formula  symmetry  system  theory  remark  result
TaZrS4  P2/m, #10  sheet, 4 layers  DFT-LDA  -  density of states N(E) averaged over approximately E_F ± 0.2 eV 0.373 states/eV per atom
FeCoAs2  Pmn21  (100) surface, 6.8 Å film  DFT (PBEsol)  doubtful  density of states N(E) averaged over approximately E_F ± 0.2 eV 1.192 states/eV per atom
LaGa2  P6/mmm, #191  -  DFT (PBE)  -  density of states N(E) averaged over approximately E_F ± 0.2 eV 0.547 states/eV per atom; average electron speed at the Fermi level 4.555 10⁵ m/s
FeSi-type RhSn(001)  -  10.2 Å film  DFT (PBEsol)  -  density of states N(E) averaged over approximately E_F ± 0.2 eV 0.524 states/eV per atom
W2MoGeSi5  Cm  (010) surface, 4.6 Å film  DFT (PBEsol)  -  density of states N(E) averaged over approximately E_F ± 0.2 eV 0.539 states/eV per atom
Au3Cd2  C2/m  (001) surface, 14.2 Å film  DFT (PBEsol)  -  density of states N(E) averaged over approximately E_F ± 0.2 eV 0.258 states/eV per atom
Ni2In3  -  (0001) film, about 11 Å thick, with Al for the outermost In  DFT (PBEsol)  doubtful  density of states N(E) averaged over approximately E_F ± 0.2 eV 0.377 states/eV per atom
Nb2AsP  Imm2  -  DFT (PBE)  doubtful  density of states N(E) averaged over approximately E_F ± 0.2 eV 0.184 states/eV per atom; average electron speed at the Fermi level 3.075 10⁵ m/s